DFT results

Compound & Space group & Case & Method & Remark & Result \\
\hline
wurtzite beryllium oxide & - & Ge substituting for Be (GeBe), neutral defects, 1 × 10²⁰ cm⁻³, 300 K, RTA & r2SCAN + T-matrix and Boltzmann transport & this method missed its lab check & phonon frequency (below which 50% of the heat is carried) 11 THz; phonon mean free path (below which 50% of the heat is carried) 30 nm \\
a-Si$_3$N$_4$ with 4.3 NH$_2$/nm² and 4.3 NH/nm² & - & MoO2Cl2 adsorbed on a full inhibitor layer of trichloro(propyl)silane (bound by Si(nPr)Cl3 + H* → SiC3H7Cl2* + HCl; 2.6 per nm²), less one molecule per cell,, in-plane cell area 1.16 nm², pressure of the gas 10 Pa & transition-state theory on optB88-vdW//r2SCAN+rVV10 & not checked against measurements; one patch of a glass that a learned potential made; the slab has a lower form; with estimated vibrations & log10 of the equilibrium fractional coverage by the intact molecule, ignoring reactions (400 °C) -8.1 \\
gas-phase ion-pair process e⁻ + TaF$_3$(OH) → TaF$_3$⁺ + OH⁻ + e⁻ & - & - & PBE0-D3(BJ)//ωB97X-D3(BJ) & not checked against measurements & thermochemical threshold energy at 0 K 11.27 eV \\
[TiF$_3$(H$_2$O)$_3$]+ + F- = [TiF$_4$(H$_2$O)$_2$] + H$_2$O (aqueous) & - & - & DLPNO-CCSD(T)/CBS//B3LYP-D4 plus ωB97M-V/SMD solvation with no outer waters & the same calculation in ωB97M-V/SMD missed its lab check; the method's mean absolute error on like measurements is 9.5 log units & log10 of the binding constant at 25 °C 27.4 \\
the reaction Co(CH3CH(CH2)CH3)(tmeda)Cl* → Co(tmeda)Cl* + CH3CH(CH2)CH3* on Al/Co-terminated CoAl(110) & - & tmeda: tetramethylethylenediamine & harmonic transition-state theory on optB88-vdW//rev-vdW-DF2 & the same calculation in rev-vdW-DF2 missed its lab check on barriers; a bond is so stretched that an adsorbate may be little more than its pieces; the barrier may be far too high, as the path may not begin at the reactant's lowest pose & log10 of the forward rate constant in s⁻¹ (200 °C) 4.9; log10 of the forward rate constant in s⁻¹ (300 °C) 6.3; log10 of the forward rate constant in s⁻¹ (400 °C) 7.3 \\
gaseous NbF5(CO)⁺ & - & doublet, rearranged, cation of: carbonylpentafluoroniobium & ωB97X-D3(BJ) & - & zero-point energy 0.508 eV; lowest harmonic wavenumber 22 cm-1; highest harmonic wavenumber 2082 cm-1 \\
V_O + N near the interface of a-HfO$_2$ on a-InGa$_3$Zn$_2$O$_8$ & - & 0.1 Å deep in a-HfO$_2$, measured from interface 2 & TASK & one site in one model; a metastable level in HSE06; includes a wider rearrangement of the stack; the same calculation in HSE06 missed its lab check & transition level above valence band of amorphous InGa3Zn2O8 (+3/+2) 1.55 eV; transition level above valence band of amorphous InGa3Zn2O8 (+2/+1) 1.14 eV \\
an isolated pair of neutral Ge and Ru atoms & - & lowest electronic state found, head-on collision, by centre-of-mass energy & scalar-relativistic Hartree-Fock & not checked against measurements & distance of closest approach (at 1 eV) 1.990 Å; distance of closest approach (at 3 eV) 1.830 Å; distance of closest approach (at 10 eV) 1.603 Å; distance of closest approach (at 30 eV) 1.373 Å; distance of closest approach (at 100 eV) 1.104 Å; distance of closest approach (at 300 eV) 0.856 Å \\
Al at the Σ7 (111) twist grain boundary in fcc Cu & - & substituting for Cu, 2.58 solute atoms per nm² & PBEsol + Landauer transport & the same calculation in r2SCAN missed its lab check on pure metals' clean boundaries; the solute changed the boundary's structure; may not be converged & specific resistance added to the clean boundary's 0.025 fΩ m²; specific resistance 0.131 fΩ m²; mean electron reflection probability 12.8 %; Landauer conductance per area 0.9727 ×10¹⁵ S/m² \\
gaseous Ir(C2H4)(CO) & - & name: carbonyl(ethylene)iridium & binary-encounter-Bethe (BEB) theory on Hartree-Fock orbitals with an ωB97M-V threshold & not checked against measurements; Hartree-Fock's electronic state may differ from DFT's & total electron-impact ionization cross section at 50 eV 13.3 Å²; total electron-impact ionization cross section at 70 eV 14.1 Å²; total electron-impact ionization cross section at 100 eV 13.8 Å²; total electron-impact ionization cross section at 200 eV 11.2 Å²; total electron-impact ionization cross section at 500 eV 6.70 Å²; total electron-impact ionization cross section at 1000 eV 4.10 Å² \\
bare Mo(110) surface & - & reaction ZnEt2 → C4H9Zn* + H* (by C-H scission; ZnEt2 = diethylzinc) at a full inhibitor layer of (dimethylamino)trimethylsilane (bound by SiMe3(NMe2) → SiC5H14N* + ½ H2; 2.0 per nm²), slab cell with a surface area of 1.54 nm² & rev-vdW-DF2//r2SCAN+rVV10 & not checked against measurements; other bonds change too; the inhibitors move aside, over an unknown barrier & reaction energy (from the separated reactants to the adsorbed products) -2.46 eV \\
IGZO (InGaZnO$_4$) & P2/m & Li-vacancy pair (LiZn–VO), ordered cation arrangement, O site bonded to 3 In and 1 Zn at 2.12 Å on average, net magnetization 1 μB (q = 0), 0 μB (q = -1) & HSE06 & one charge is never the lowest (negative U); such barriers missed their lab check, and real ones can be far lower & classical capture barrier from the configuration-coordinate curves (electron capture at charge 0) 0.15 eV; Marcus capture barrier (electron capture at charge 0) 0.15 eV; classical capture barrier from the configuration-coordinate curves (hole capture at charge -1) 0.98 eV; Marcus capture barrier (hole capture at charge -1) 1.13 eV \\
gaseous tetramethylgermane (GeMe4) & - & Ge atom (bonded to 4 C), isolated-molecule calculation & r2SCAN+rVV10 & - & bond length Ge-C 1.95 Å \\
In-Ga-Zn oxide (amorphous, 1:1:2 metal atomic ratio) & - & O atom (bonded to 1 In, 1 Ga and 1 Zn; 2.61 Å from the defect) at interstitial H (charge +1; as a hydroxyl; nearest metals Zn at 2.5 Å, Zn at 2.6 Å, In at 2.7 Å, In at 2.8 Å and Ga at 2.9 Å) & r2SCAN & such values missed their lab check; a learned potential made the glass; includes a lasting rearrangement of the glass & quadrupole coupling C_Q of ¹⁷O 5.60 MHz; field-gradient asymmetry η 0.48 \\
InAs (F-43m) with Zn replacing 3.12% of the In atoms (5.6×10²⁰ cm⁻³) & - & periodically arranged neutral impurities, cell dimensions from r2SCAN+rVV10 for the undoped crystal, no spin-orbit interaction & r2SCAN & not checked against measurements & computed band gap of the undoped host 0.134 eV \\
WSi$_2$(s) formation via W(CO)$_6$(g) + 2/3 Si$_3$H$_8$(g) → WSi$_2$(s) + 6 CO(g) + 8/3 H$_2$(g) & - & - & ωB97M-V with measured sublimation enthalpies and rev-vdW-DF2's formation energy of the solid & this method missed its lab check & reaction enthalpy at 298 K 0.77 eV \\
rutile (titanium dioxide) & - & interstitial Mn atom (Mn$_\text{i}$) & G0W0 from r2SCAN + r2SCAN relaxation energies & a lower state may be missing; less sure for a partly filled d or f shell; a charge may not be stable; an unsure finite-size correction; the host's gap is unsure; a doubtful quasiparticle; not converged with the cell's size; not checked against measurements & transition level above valence band (+7/+6) -0.16 eV \\
Si3Ge (P-4m2) with B on 12.5% of the Ge sites (1.5×10²¹ cm⁻³) & - & ordered alloy, periodic array of neutral dopants, at the undoped r2SCAN lattice, no spin-orbit coupling & TASK on r2SCAN geometries & the same calculation in HSE06 missed its lab check & optical effective mass (undoped host with as many holes in rigid bands) 0.344 m_e; unscreened plasma energy (undoped host with as many holes in rigid bands) 2.46 eV \\
otherwise H-terminated Ge(110) & - & band of the bend of GeH bonded to three Ge (2 modes per cell) at the reacting site after the step SiH3* → SiH* + H2(g) (at two bonded surface atoms (Ge-SiH3 and Ge-H)), A$_{cell}$ = 1.4 nm² & r2SCAN+rVV10 & the product may have lower forms & harmonic wavenumber (intensity-weighted mean) 572 cm-1; harmonic wavenumber with D in place of H 408 cm-1 \\
loss of a C atom from CH$_3$C* to the Al/Sc-terminated Al$_3$Sc(111) surface, leaving CH$_3$* + C* & - & - & r2SCAN+rVV10//rev-vdW-DF2 & not checked against measurements; an adsorbed atom has sunk below the surface & reaction energy (each species adsorbed separately) -0.43 eV \\
HfO$_2$ with the monoclinic P21/c structure and 6.25% cationic substitution by Ti & - & film constrained in plane to the (111) net of the polar phase, biaxially strained by -3%, own lowest-energy orientation, alloy modeled by one Hf$_{30}$Ti$_2$O$_{64}$ SQS & HSE06 on r2SCAN+rVV10 geometries & not checked against measurements; the monoclinic phase is strongly distorted & highest filled level relative to the polar Pca21 film's (aligned at the anions) -0.14 eV; lowest empty level relative to the polar Pca21 film's (aligned at the anions) 0.11 eV \\
amorphous In-Ga oxide (In:Ga = 1:1) & - & In atom (bonded to 6 O; 3.19 Å from the defect) at interstitial H (charge -1; as H on metal; nearest metals Ga at 1.7 Å, Ga at 2.2 Å, In at 2.3 Å, In at 2.9 Å and Ga at 3.1 Å) & HSE06 on r2SCAN geometries & such values missed their lab check, which had only other elements; a learned potential made the glass; usually not the lowest form at this charge; includes a lasting rearrangement of the glass & quadrupole coupling C_Q of ¹¹⁵In 365 MHz \\
rutile-type TiO$_2$ with 1 Al and 1 Ta substituted on the Ti sublattice per 8-formula-unit cell & - & lowest-energy configuration found, (101) film epitaxially strained to SnO$_2$, space group P1, ideal rutile axes, single domain at 0 K and constant strain & LDA & the same calculation in r2SCAN+rVV10 missed its lab check; for one orientation of the dopants; r2SCAN+rVV10 missed a lab check of how strain shifts anatase's soft mode; undoped rutile TiO2 comes out much too soft & polarization induced by 1 MV/cm (normal to the film, in the softer sense) 8.09 μC/cm²; energy density stored at 1 MV/cm (normal to the film, in the softer sense) 4.00 J/cm³ \\
Mg atom dissolved interstitially in amorphous WN & - & optimized from starting points in the largest free-volume pockets, avg. over sites & PBEsol on r2SCAN geometries & the same calculation in r2SCAN missed its lab check; a learned potential made the glass; the glass settled further at some sites; other atoms move most in some hops; single hops understate the barrier to diffusion & barrier of the easiest single hop 1.70 eV; solution energy at the easiest hop's saddle (against bulk Mg) 0.31 eV \\